Simulation summary

Crystal, Symmetry, System, Functional, Theoretical band gap [eV]
Pd2AsTe, -, "(11-20)-cut slab, t ≈ 8 Å, outermost Te atoms replaced with Se", TM, 0.0
(010)-oriented K2Li2ThS4 surface, "C2/m, monoclinic", 4.1 Å thick film, HISS, 4.0